Simulation summary

Crystal & System & Functional & Remark & Result \\
\hline
O-site N dopant in amorphous InGaZnO (In/Ga/Zn = 10/1/1) & site: O, original coordination: 4 In (2.11, 2.18, 2.20, 2.44 Å) & HSE06 (relaxed in HSE06) & a learned potential made the glass; not checked against measurements, and a related check on crystals missed; one site in one model & transition level below conduction band (+1/0) -0.11 eV; transition level below conduction band (0/-1) 0.44 eV; transition level above valence band (+1/-1) 1.86 eV; transition level above valence band (+1/0) 2.13 eV; transition level above valence band (0/-1) 1.58 eV \\
O_i in a-In-Ga-O (In:Ga = 1:5) & at a site where it rests at charge 0 as a peroxide ion, with O bonded to Ga at 1.88 Å, In at 2.13 Å, and O bonded to Ga at 1.86 Å & DFT (r2SCAN) & a learned potential made the glass; not checked against measurements, and a related check on crystals missed; a single hole may be bound too weakly; one site in one model & transition level below conduction band (0/-1) 0.92 eV; transition level above valence band (0/-1) 1.12 eV \\
O interstitial in amorphous In-Ga-Zn-O (In:Ga:Zn = 1:3:2) & peroxide site, bond lengths at q = 0: O(1)–Ga 1.89 Å, O(1)–In 2.13 Å, O(2)–Ga 1.93 Å, O(2)–In 2.55 Å & HSE06 (relaxed in HSE06) & a learned potential made the glass; not checked against measurements, and a related check on crystals missed; one site in one model & transition level below conduction band (0/-1) 0.72 eV; transition level below conduction band (-1/-2) 1.75 eV; transition level above valence band (0/-2) 1.55 eV; transition level above valence band (0/-1) 2.07 eV; transition level above valence band (-1/-2) 1.04 eV \\
one N atom replacing one O atom in amorphous In-Ga oxide (In:Ga atomic ratio 2:1) & site: O, original coordination: 4 In (2.12, 2.15, 2.24, 2.26 Å) & HSE06 (relaxed in HSE06) & a learned potential made the glass; not checked against measurements, and a related check on crystals missed; one site in one model & transition level below conduction band (+1/0) 0.15 eV; transition level below conduction band (0/-1) 0.62 eV; transition level above valence band (+1/-1) 2.06 eV; transition level above valence band (+1/0) 2.30 eV; transition level above valence band (0/-1) 1.83 eV \\
one N atom replacing one O atom in a-InGaZnO$_{4}$ cooled at a rate of 270 K ps⁻¹ & average over sites & DD-PBE0 & a learned potential made the glass; not checked against measurements, and a related check on crystals missed; a single hole may be bound too weakly & transition level below conduction band (+1/0) 1.23 eV; transition level below conduction band (0/-1) 1.34 eV; transition level above valence band (+1/0) 2.20 eV; transition level above valence band (0/-1) 2.09 eV \\
O-site N dopant in amorphous InGaZnO (In/Ga/Zn = 2/1/3) & first shell of the O site before the defect is introduced: Zn at 1.89 Å, In at 2.05 and 2.12 Å & hybrid DFT (HSE06) & a learned potential made the glass; not checked against measurements, and a related check on crystals missed; a single hole may be bound too weakly; one site in one model & transition level below conduction band (+1/0) 0.42 eV; transition level below conduction band (0/-1) -0.05 eV; transition level above valence band (+1/0) 1.60 eV; transition level above valence band (0/-1) 2.07 eV \\
intact O$_{2}$ molecule in the interstitial space of amorphous In–Ga–Zn oxide (In/Ga/Zn = 3/1/2) & adjacent to a void, where the 0 charge state is a spin-triplet O$_{2}$ molecule with one O coordinated to Zn at 2.45 Å and the other to no cation & HSE06 (relaxed in HSE06) & a learned potential made the glass; not checked against measurements, and a related check on crystals missed; one site in one model; includes a lasting rearrangement of the glass & transition level below conduction band (0/-1) 0.25 eV; transition level below conduction band (-1/-2) 0.29 eV \\
H_i in a-In-Ga-O (In:Ga = 1:2) & sample #5, 180 atoms & DFT (r2SCAN) & a learned potential made the glass; not checked against measurements; the RPA puts such levels lower in energy & transition level below conduction band (+1/-1, between each charge's most stable site, counting only the hydride at -1) -0.81 eV; transition level below conduction band (+1/-1, between each charge's most stable site) -0.61 eV \\